DFT results

| crystal | space group | theory | ΔH_mix relative to SnGeBi4Te8 (Cm) and SnGeSb4Te8 (Cm) [meV atom⁻¹] |
|---|---|---|---|
| SnGeBi3SbTe8 | Cm | PBE+D3(BJ) | 0.808 |